Calculated properties

Q: What does rev-vdW-DF2//r²SCAN+rVV10 give for the removal of one surface atom as SiCl4(g) on rearranged form of amorphous SiO2 with free OH, after adsorbing 4.1 HCl per nm² (1.45 nm² cell) (remark: not checked against measurements; a rebuilt layer, which a real surface needn't reach; an upper bound; one patch of a glass that a learned potential made)?
A: The removal energy (at the easiest site found, with any ligands taken from the surface) is 1.29 eV.

Task: estimate the r²SCAN+rVV10 result for the band of the Si-N stretch of NH2 bonded to Si (mixed with the motion of the slab's own bonds; rock of NH2 bonded to Si; 8 modes per cell) at the reacting site after the step N-H* + MoCl5 → N-MoCl4* + HCl on β-Si3N4(0001) with 6.0 NH2 and 6.0 NH per nm² (1.5 nm² cell) (remark: such values missed their lab check in r2SCAN+rVV10; other bonds also changed, which the equation doesn't show; the product may have lower forms).
Answer: harmonic wavenumber of the band's lowest mode 856 cm-1 and harmonic wavenumber of the band's highest mode 901 cm-1

Q: What does r²SCAN+rVV10 give for the reaction O-H* + Sn(tBu)(NMe2)3 → O-Sn(tBu)(NMe2)2* + HNMe2 (first ligand exchange) on α-Al₂O₃(0001) hydroxylated to 15.3 bridging OH/nm² (computational cell spanning 1.37 nm^2) (remark: this method missed its lab check on barriers; a lower path may exist)?
A: The activation barrier (from the adsorbed state) is 0.90 eV, the transition-state energy (relative to the separated reactants) is -0.27 eV and the reverse barrier (from the adsorbed products) is 0.00 eV.

Task: estimate the DLPNO-CCSD(T)/CBS//B3LYP-D4 plus ωB97M-V/SMD solvation result for OH⁻-induced Si–Si cleavage of SiF₃-SiH₂SiH₃ in water (cluster model for Si) (1 M etchant, 3 more waters treated explicitly, associative channel) (remark: this method missed its lab check; no saddle was found, so a constrained structure stands in for it).
Answer: Gibbs energy of the first transition state relative to the separated reactants (Si-O forms, 25 °C) 49.4 kJ/mol

Q: What does ωB97M-V/SMD//B3LYP-D4 give for H₃O⁺-assisted acid hydrolysis of the Ge-Ge σ bond in GeH(GeH₃)₂-GeH₃ in water (cluster model of germanium) (1 M etchant, +3 explicit H2O, dissociative route) (remark: this method missed its lab check; ωB97M-V's barriers for Ge and SiGe are far above those from measured etch rates)?
A: The Gibbs energy barrier at 25 °C (largest rise from the reactants or any minimum reached first) is 193.0 kJ/mol, the log10 of the Eyring rate per bond in s⁻¹ (25 °C, 1 mol/L of etchant) is -21.0 and the log10 of the second-order Eyring rate constant per bond in L mol⁻¹ s⁻¹ (25 °C, dilute limit) is -21.0.

Task: estimate the RPBE//r²SCAN+rVV10 result for the ligand transfer F* + HCl → Cl* + HF, which hands Cl to a top La atom (originally bonded to 9 F) on LaF₃(0001) surface (in-plane supercell area: 1.33 nm2) (remark: r2SCAN+rVV10 missed its lab check on barriers; a more strongly bound state lies off this path).
Answer: overall barrier (largest rise from any state to a later one, desorption included) 0.26 eV

Q: What does HSE06 ΔSCF on r²SCAN+rVV10 geometries give for a surface Zr atom (bonded to 6 O, and to O of the adsorbate; 1.5 Å below the adsorbate-free surface's top heavy atom) beside intact adsorbed BuPO3H2 on hydroxylated monoclinic ZrO₂ (1̄11) facet with 4.5 μ-OH groups per nm² (adsorption density 0.75 nm⁻²) (remark: its lab check passed, but had no case like this; at best metastable, as a reacted form is lower; less sure for a transition metal in a compound)?
A: The core-level Zr 3d5/2 binding-energy shift (relative to the substrate's own line) is -0.12 eV.

Q: What does PBEsol on HSE06 geometries give for the Sc-Nb pair (Sc_Hf–Nb_Hf) in monoclinic HfO₂ (charge -1, spin 1/2, about C1 symmetry, nucleus: O with 1 Nb at 2.04 Å and 2 Hf at 2.04 to 2.14 Å, 2.04 Å from the atom with the most spin)?
A: The isotropic ¹⁷O hyperfine coupling a is 3.45 MHz, the axial ¹⁷O hyperfine coupling b (A∥ = a + 2b) is -3.43 MHz, the quadrupole coupling eQVzz/h of ¹⁷O is -1.28 MHz and the net spin on the atom (in its Voronoi cell) is 0.032 electrons.

Q: What does RPBE//rev-vdW-DF2 give for CH₃CH₂OH(ads) → CH₃CHOH(ads) + H(ads) on acetylacetonate-covered Rh(111) (1.9 ligands/nm²) (1.57 nm² cell, acac: acetylacetonate)?
A: The reverse activation barrier from the separately adsorbed products is 0.53 eV.

Task: estimate the DFT-r2SCAN result for Pd interstitial in a-MoN (relaxed from the largest voids, site-averaged) (remark: a learned potential made the glass).
Answer: Bader charge of Pd (at rest) 0.03 e, Bader volume of Pd (at rest) 15.7 Å³, magnetic moment of Pd (at rest) 0 μB and distance from Pd to its nearest atom (at rest) 2.12 Å

Task: estimate the rev-vdW-DF2 result for Pd in place of one Ti atom 4.6 Å below the Si/Ti-terminated C54-TiSi2(131) surface (axes a < b < c).
Answer: height of Pd above the clean surface's top atoms -4.59 Å, displacement of Pd from the lattice site 0.02 Å, distance from Pd to the nearest Si 2.56 Å, Bader charge of Pd -0.64 e and largest displacement of a host atom 0.26 Å

Task: estimate the rev-vdW-DF2 result for the reaction Co(CH₂CHCH₂)(CO)₃* → Co(CH₂CHCH₂)(CO)₂* + CO* on Co/Si-terminated CoSi(100) precovered with 2.6 N(CH₃)₂ per nm² (periodic surface cell of 1.56 square nanometres) (remark: this method missed its lab check on clean surfaces' barriers; the clean surface's value is doubtful).
Answer: energy of the transition state less that on the clean surface, both relative to the gas 0.24 eV

Q: What does optB86b-vdW on r²SCAN geometries give for vacancy-assisted Rh migration in orthorhombic NiSi (space group Pnma, #62) (replacing nickel, paired with a nickel vacancy, b the shortest and c the longest axis) (remark: not checked against measurements)?
A: The solute-vacancy binding energy (positive if they attract) is 0.04 eV.

Q: What does r²SCAN+rVV10 give for BaTiO₃ (perovskite, 8 f.u. cell, 6 Ca in place of Ba, 6 Hf in place of Ti) (single SQS, unstressed, space group Cc (No. 9)) (remark: not checked against measurements)?
A: The share of O in the valence band edge is 0.94, the share of Hf in the valence band edge is 0.05, the share of Ti in the conduction band edge is 0.69, the share of Hf in the conduction band edge is 0.18 and the share of O in the conduction band edge is 0.08.

Task: estimate the optB88-vdW//rev-vdW-DF2 result for NH2 adsorbed on Si-terminated tetragonal WSi2(112) precovered with 14.5 Si per nm² (1.24 nm² cell) (remark: the same calculation in rev-vdW-DF2 missed its lab check on clean surfaces; the search may have missed a lower arrangement of the layer).
Answer: formation energy (against NH3(g) and H2(g)) -1.06 eV and change in adsorption energy from the clean surface (positive if weaker) 0.05 eV

Q: What does LAK on r²SCAN geometries give for a Ga atom (bonded to 4 O at 1.81 to 1.86 Å) in amorphous Ga-Zn-O with Ga:Zn = 1:2 (defect-free, melt-quenched sample 3) (remark: such values missed their lab check; a learned potential made the glass)?
A: The quadrupole coupling C_Q of ⁷¹Ga is -13.4 MHz.